First-principles data

(Zn, Zr)-codoped w-Al0.75Sc0.25N with Zn on 4.17% and Zr on 4.17% of cation sites (fully relaxed Al32Sc12Zr2Zn2N48 supercell, one special quasi-random structure) was studied in r2SCAN (remark: the same calculation in r2SCAN+rVV10 missed its lab check), where its electromechanical coupling kt² equals 16.2 %.

The ligand transfer O* + Hhfac → O-H* + hfac*, which hands hfac to a top Al atom (originally bonded to 3 O) on clean α-Al2O3(0001) surface (1.37 nm² surface cell) was studied in HSE06-D3(BJ)//r2SCAN+rVV10 (remark: not checked against measurements; a barrierless path may exist; a higher saddle may lie on the way; a lower path may exist; the saddle covers only a later part of the step; the saddle may be that of another motion), where its activation barrier (from the start of the path) equals 0.64 eV, its transition-state energy (relative to the separated reactants) equals -2.02 eV and its overall barrier (largest rise from any state to a later one) equals 0.66 eV.

Within rev-vdW-DF2//r2SCAN+rVV10, the reaction [C5H13O2Si]* + Ru(tmm)(CO)3 → [C5H13O2Si]Ru(tmm)(CO)2* + CO (Ru(tmm)(CO)3 = tricarbonyl(trimethylenemethane)ruthenium) at a full inhibitor layer of trimethoxy(propyl)silane (bound by Si(nPr)(OMe)3 + H* → SiC5H13O2* + CH4O; 1.6 per nm²), less one molecule per cell, on non-crystalline Ta2O5 with 4.7 surface OH groups per square nanometer (1.27 nm² supercell) (remark: not checked against measurements; one patch of a glass that a learned potential made; the slab has a lower form) is found to have a reaction energy (from the separated reactants to the adsorbed products) of 0.82 eV and a reaction energy (from the separated reactants to the separated products) of 1.12 eV.

Al0.67Sc0.33N, layered hexagonal, buckling suppressed by constraint, La dopant on 16.7% of cation sites (epitaxially strained to the (0001) plane of the wurtzite phase at 0% biaxial strain, single Al24Sc16La8N48 SQS) was studied in HSE06 on r2SCAN+rVV10 geometries (remark: not checked against measurements), where its highest filled level relative to the wurtzite film's (aligned at the anions) equals 0.50 eV and its lowest empty level relative to the wurtzite film's (aligned at the anions) equals -0.58 eV.

Within PBEsol ΔSCF on r2SCAN+rVV10 geometries, a C atom (bonded to H and 2 N; C-N 1.32 to 1.34 Å) of gaseous 1,2,4-triazole (free molecule) is found to have a core-level C 1s binding energy (from the vacuum level, calibrated to one measured line) of 292.77 eV and a core-level C 1s binding-energy shift (relative to C bonded to 4 H in gaseous CH4) of 1.93 eV.

N2 on OH-terminated hexagonal La2O3(0001) with 10.0 OH per square nanometre (not dissociated, surface concentration 0.83E14 cm-2) was studied in r2SCAN+rVV10 (remark: not checked against measurements; one of several forms of this termination; the surface is metastable, as it has a lower form), where its adsorption energy (negative if bound) equals -0.22 eV.

An O atom (bonded to 1 In and 2 Zn; 3.54 Å from the defect) at an O vacancy holding one H (charge -1; as H on metal; the missing O was bonded to 2 In and 1 Zn; nearest metals In at 1.4 Å, In at 2.4 Å, Zn at 2.6 Å, Ga at 3.1 Å and In at 3.7 Å) in InGaZnO4 (amorphous, low density, 4.75 g/cm³) was studied in r2SCAN (remark: not checked against measurements; a learned potential made the glass; metals trap two of the electrons, and in HSE06 such forms are almost never as stable as charge +1; without the cell's charged background, about 0.2 eV higher per unit of positive charge; with the core hole its sign may differ), where its initial-state O 1s binding-energy shift (relative to its element's mean in the defect-free film) equals -0.61 eV and its initial-state O 1s binding-energy shift (relative to the same atom without the defect) equals -0.08 eV.

the gas-phase ion-pair formation e⁻ + TiOF2 → TiF2⁺ + O⁻ + e⁻ was studied in r2SCAN-D4//ωB97X-D3(BJ) (remark: not checked against measurements), where its thermochemical threshold energy at 0 K equals 13.34 eV.

Within r2SCAN, the 180° DW on (100) in o-Hf0.5Zr0.5O2 (Pca21) (with the tetragonal pattern kept and the polar layers in register, cations ordered in planes that alternate along c) (remark: not checked against measurements) is found to have a wall energy of 225.3 mJ/m², a barrier for the whole wall to move one step (with oxygen crossing the cation plane) of 928.8 mJ/m² and a change in polarization across the wall (with oxygen crossing the cation plane) of 137.3 μC/cm².

Within ωB97X-D3(BJ), the gas-phase reaction CH3CH2SH + cyclo[NHSiH2NHSiH2] → CH3CH2SSiH2NHSiH2NH2 (second reactant: a molecular model of a silazane ring of two Si; surface modeled: silicon nitride) (remark: a structure keeps a stray imaginary mode) is found to have a reaction entropy at 298 K and 1 bar of -145.9 J/(mol K) and a zero-point contribution to the reaction enthalpy of 10.7 kJ/mol.

Within LC-ωPBE-D3(BJ)/SMD//B3LYP-D4 with no outer waters, the substitution of CH3O3S⁻ for H2O in aqueous [Al(H2O)6]³⁺ to form [Al(CH3O3S)(H2O)5]²⁺ (ligand, in any protonation state: methanesulfonate) (remark: the same calculation in ωB97M-V/SMD missed its lab check; the method's mean absolute error on like measurements is 8.8 log units) is found to have a log10 of the binding constant at 25 °C of 5.1.

Within r2SCAN+rVV10, tetragonal (P42/nmc) Hf0.5Zr0.5O2 with Ba on 3.12% of the cation sites and compensating vacancies on 1.56% of the O sites (clamped to the polar phase's (001) plane at -2% biaxial strain, in its own lowest orientation, one quasi-random Zr16Hf15BaO63 cell) (remark: the tetragonal cell is distorted, and is tetragonal only on average) is found to have an effective coordination number of Ba of 8.4, a mean bond length of Ba of 2.609 Å, an effective coordination number of Hf of 6.6, a mean bond length of Hf of 2.119 Å, an effective coordination number of Zr of 6.8 and a mean bond length of Zr of 2.148 Å.

Randomly distributed C interstitials in Co (space group P63/mmc, No. 194) (12.0 for every 100 sites of the host lattice, starting from ferromagnetic order, stationary atoms, mean over transport directions, conductivities of both spins summed) was studied in LDA + Kubo-Greenwood on PBEsol geometries (remark: not checked against measurements; spin mixing could raise it; functionals differ widely on it), where its residual resistivity equals 41.7 μΩ cm and its residual resistivity per defect concentration equals 3.5 μΩ cm per % of sites.

an extra Cu atom in amorphous Ni60Nb40 (relaxed from the largest voids, mean over sites) was studied in PBEsol on r2SCAN geometries (remark: the same calculation in r2SCAN missed its lab check; a learned potential made the glass; other atoms move most in some hops; single hops understate the barrier to diffusion), where its barrier of the easiest single hop equals 1.22 eV.

Within r2SCAN+rVV10, the reaction Hf* + F* + Al(CH3)3(g) → Hf(CH3)* + AlF(CH3)2(g) at the added Hf atom (originally bonded to 6 F) on HfF4(100) with one added HfF4 unit (1.52 nm² cell) (remark: not checked against measurements) is found to have a reaction energy of the ligand's uptake of 0.21 eV.

The reaction Ge2H6 → GeH2(GeH3)* + H* (opening one of the surface's Si-Ge bonds) on H-covered Si0.5Ge0.5(100)-(2×1) in which both atoms of every dimer carry one H each (1.22 nm² supercell) was studied in ωB97M-V//r2SCAN+rVV10 (remark: not checked against measurements; one random arrangement of the alloy), where its reaction energy (from the separated reactants to the adsorbed products) equals -0.63 eV.

Within HSE06-D3(BJ)//r2SCAN+rVV10, the reaction O-H* + HfI4 → O-HfI3* + HI on β-Si3N4(0001) with 6.0 OH and 6.0 NH per nm² (1.50 nm² cell) (remark: not checked against measurements; the slab has a lower form) is found to have a reaction energy (from the separated reactants to the adsorbed products) of -1.08 eV, a reaction energy (from the separated reactants to the separated products) of -0.57 eV and a desorption energy of the gaseous product of 0.52 eV.

SiHCl2 adsorbed on Si/Ti-terminated Ti5Si3(0001) was studied in rev-vdW-DF2 (remark: this method missed its lab check; the program warned about an electronic state; some starts fell apart, so it may be short-lived), where its formation energy (against HCl(g), SiH4(g) and H2(g)) equals -4.16 eV.

A substrate-free layer, 1.1 nm thick, parallel to the (100) plane of CoSi (space group P213, No. 198) (20 atomic layers thick, Co/Si termination on both sides, each cut 0.87 Å above the adjacent Co/Si layer, ordered F adsorption on the top side at a coverage of 5.2 atoms/nm²) was studied in RPBE on rescaled r2SCAN geometries (remark: this method missed its lab check on elements' work functions), where its work function (mean of the top and bottom faces) equals 5.16 eV.

Tetrakis(tert-butoxo)hafnium adsorbed on a full inhibitor layer of butylphosphonic acid (bound by BuPO3H2 + OH* → PC4H10O3* + H2O; 3.4 per nm²) on non-crystalline SiO2 with 4.1 surface OH groups per square nanometer (1.45 nm² supercell, gas pressure 10 Pa) was studied in transition-state theory on HSE06-D3(BJ)//r2SCAN+rVV10 (remark: not checked against measurements; crowded by its periodic images; one patch of a glass that a learned potential made; the slab has a lower form; with estimated vibrations), where its log10 of the equilibrium fractional coverage by the intact molecule, ignoring reactions (250 °C) equals -8.4.

Within r2SCAN with HSE06 band edges, a C_B center in cubic BAs (space group F-43m, No. 216) (remark: this method missed its lab check on levels) is found to have a zero phonon line (hole capture at charge 0) of 1.47 eV, a relaxation energy (hole capture at charge 0) of 0.07 eV and an emission width at 300 K (hole capture at charge 0) of 0.14 eV.

Within r2SCAN-D4//ωB97X-D3(BJ), the gas-phase dissociative ionization e⁻ + GeF4(py) → GeF4⁺ + pyridine + 2 e⁻ (py: pyridine) (remark: not checked against measurements) is found to have a thermochemical threshold energy at 0 K of 15.18 eV.

Within r2SCAN+rVV10, brookite TiO2 with 1 Al for Ti and 1 V for Ti in 8 formula units (most stable arrangement identified, cell fully relaxed at 0 GPa) (remark: this method missed its lab check; these methods wrongly put other TiO2 phases below rutile; the brookite cell's phonons weren't tested) is found to have an energy relative to the rutile phase of -4.4 meV per formula unit.

A P atom (bonded to 3 H, and to Cu of the surface) of intact adsorbed PH3 on clean Cu(111) surface (at a coverage of 1.14/nm²) was studied in r2SCAN+rVV10, where its bond length P-H equals 1.41 Å, its bond length P-Cu (to the surface) equals 2.22 Å and its height above the adsorbate-free surface's top heavy atom equals 2.3 Å.

Within r2SCAN, polar orthorhombic (Pca21) Hf0.5Zr0.5O2 with Ga on 6.25% of the cation sites and compensating vacancies on 1.56% of the O sites (film orientation (001), biaxial strain -2%, alloy model: one Hf15Zr15Ga2O63 SQS, domain state: single, tensor axes: 1 = long axis, 3 = P direction from the fluorite reference) (remark: not checked against measurements) is found to have an elastic constant C11 of 400 GPa, an elastic constant C22 of 407 GPa, an elastic constant C33 of 426 GPa, an elastic constant C23 of 152 GPa, an elastic constant C13 of 119 GPa and an elastic constant C12 of 182 GPa.

Within binary-encounter-Bethe (BEB) theory on Hartree-Fock orbitals with an ωB97M-V threshold, gaseous Ir(OH)2 (name: dihydroxoiridium) (remark: not checked against measurements; Hartree-Fock's electronic state may differ from DFT's; a ground state's spin is unsure; spin-contaminated) is found to have a peak total electron-impact ionization cross section of 8.90 Å² and an electron energy at the peak of the ionization cross section of 86 eV.

Within r2SCAN+rVV10//rev-vdW-DF2, Co2Zn11 (space group I-43m) (remark: not checked against measurements) is found to have a harmonic enthalpy of formation at 298 K of -0.074 eV/atom.

Within PBEsol, the step running along the [3-31] direction on the (110) facet of WSi2 (C11b structure, unreconstructed, one layer high, from the vicinal (3 2 -3) surface with terraces 5.7 Å wide, for the W atom with 8 neighbours within 3.13 Å) is found to have an outward displacement from the bulk site (normal to the vicinal surface) of -0.12 Å, a mean change in its bond lengths from the bulk of -1.7 % and a centre of its occupied d states (relative to the Fermi level) of -2.54 eV.

CsCl-type LiHg (space group Pm-3m) (r2SCAN structure) was studied in LAK + Boltzmann transport with a constant relaxation time (remark: the same calculation in r2SCAN missed its lab check on Hall coefficients for a constant mean free path), where its ordinary weak-field Hall coefficient at 295 K (negative if electron-like) equals -0.955 ×10⁻¹⁰ m³/C.

Within ωB97M-V//r2SCAN+rVV10, Sn(NMe2)4 adsorbed on amorphous HfO2 with 6.7 OH per nm² (not dissociated, surface concentration 0.84E14 cm-2) (remark: not checked against measurements; one small patch, and a learned potential made the glass; at best metastable, as a reacted form is lower in r2SCAN+rVV10; a bond of the surface opens) is found to have an adsorption energy (negative if bound) of -1.83 eV.

Within ωB97M-V//ωB97X-D3(BJ), the gas-phase dissociative ionization e⁻ + GeH(vinyl) → Ge(vinyl) + H⁺ + 2 e⁻ (remark: not checked against measurements) is found to have a thermochemical threshold energy at 0 K of 16.39 eV.

The reaction MoO2(acac)2 → MoO(acac)2* + O* (MoO2(acac)2 = bis(acetylacetonato)dioxomolybdenum) at a full inhibitor layer of acetic acid (bound by AcOH → C2H3O* + O* + ½ H2; 3.9 per nm²) on bare Mo(110) (1.54 nm² cell, gas at 10 Pa) was studied in transition-state theory on rev-vdW-DF2//r2SCAN+rVV10 (remark: not checked against measurements; other bonds change too; the product can fall back, so it assumes a further step that takes 1 s; with estimated vibrations), where its log10 of the net rate per site in s⁻¹, ignoring competing reactions (150 °C) equals 3.3, its log10 of the net rate per site in s⁻¹, ignoring competing reactions (250 °C) equals 2.7 and its log10 of the net rate per site in s⁻¹, ignoring competing reactions (350 °C) equals 2.2.